Simulation summary

reaction Rh(hfac)* → Rh(CF3C(O)CC(CF3)O)* + H* on Rh(211), hfac: hexafluoroacetylacetonate / harmonic transition-state theory on rev-vdW-DF2 (remark: this method missed its lab check on barriers) / log10 of the forward rate constant in s⁻¹ (200 °C): 3.6 / log10 of the forward rate constant in s⁻¹ (300 °C): 5.2 / log10 of the forward rate constant in s⁻¹ (400 °C): 6.4 / log10 of the backward rate constant in s⁻¹ (300 °C, per site at unit coverages): 3.9
reaction MoO2Cl2* + H* → MoO2Cl* + HCl* on the Mo(321) surface / harmonic transition-state theory on rev-vdW-DF2 (remark: this method missed its lab check on barriers; probably too high; only an estimate, as no saddle converged) / log10 of the forward rate constant in s⁻¹ (200 °C, per site at unit coverages): -12.4 / log10 of the forward rate constant in s⁻¹ (300 °C, per site at unit coverages): -7.6 / log10 of the forward rate constant in s⁻¹ (400 °C, per site at unit coverages): -4.2 / log10 of the backward rate constant in s⁻¹ (300 °C, per site at unit coverages): 9.8
reaction CH2C(C)C(C)CHO* + O* → CH2C(C)C(C)CO* + OH* on the Ru(0001) surface / harmonic transition-state theory on rev-vdW-DF2 (remark: this method missed its lab check on barriers) / log10 of the forward rate constant in s⁻¹ (200 °C, per site at unit coverages): -4.0 / log10 of the forward rate constant in s⁻¹ (300 °C, per site at unit coverages): -1.0 / log10 of the forward rate constant in s⁻¹ (400 °C, per site at unit coverages): 1.2 / log10 of the backward rate constant in s⁻¹ (300 °C, per site at unit coverages): 5.4
the reaction Al(CH3)3Cl* → Al(CH3)2Cl* + CH3* on Al-terminated Al3Ta(110) / harmonic transition-state theory on RPBE//rev-vdW-DF2 (remark: an earlier saddle may be higher) / log10 of the forward rate constant in s⁻¹ (200 °C): 9.4 / log10 of the forward rate constant in s⁻¹ (300 °C): 10.1 / log10 of the forward rate constant in s⁻¹ (400 °C): 10.5 / log10 of the backward rate constant in s⁻¹ (300 °C, per site at unit coverages): 6.7
surface reaction CF2_ads → CF_ads + F_ads on single-crystal Co(0001) / harmonic transition-state theory on rev-vdW-DF2 (remark: this method missed its lab check on barriers) / log10 of the forward rate constant in s⁻¹ (200 °C): 10.8 / log10 of the forward rate constant in s⁻¹ (300 °C): 11.1 / log10 of the forward rate constant in s⁻¹ (400 °C): 11.4 / log10 of the backward rate constant in s⁻¹ (300 °C, per site at unit coverages): 0.1
decomposition of the BN adsorbate to B and N adatoms on iridium (111) / harmonic transition-state theory on r²SCAN+rVV10//rev-vdW-DF2 (remark: the same calculation in rev-vdW-DF2 missed its lab check on barriers) / log10 of the forward rate constant in s⁻¹ (200 °C): 1.3 / log10 of the forward rate constant in s⁻¹ (300 °C): 3.3 / log10 of the forward rate constant in s⁻¹ (400 °C): 4.7 / log10 of the backward rate constant in s⁻¹ (300 °C, per site at unit coverages): -0.6
splitting of chemisorbed SiH2Br2 into adsorbed SiH2Br and a bromine adatom on Si-terminated MoSi2(112) with the tetragonal structure / harmonic transition-state theory on optB88-vdW//rev-vdW-DF2 (remark: the same calculation in rev-vdW-DF2 missed its lab check on barriers) / log10 of the forward rate constant in s⁻¹ (200 °C): 9.2 / log10 of the forward rate constant in s⁻¹ (300 °C): 9.7 / log10 of the forward rate constant in s⁻¹ (400 °C): 10.1 / log10 of the backward rate constant in s⁻¹ (300 °C, per site at unit coverages): -1.7 / log10 of the reaction probability per collision from the gas (300 °C): -2.2
the reaction CH2N* → CH2* + N* on Ru/Si-terminated CsCl-type RuSi(110) / harmonic transition-state theory on RPBE//rev-vdW-DF2 / log10 of the forward rate constant in s⁻¹ (200 °C): -9.0 / log10 of the forward rate constant in s⁻¹ (300 °C): -5.1 / log10 of the forward rate constant in s⁻¹ (400 °C): -2.4 / log10 of the backward rate constant in s⁻¹ (300 °C, per site at unit coverages): 3.7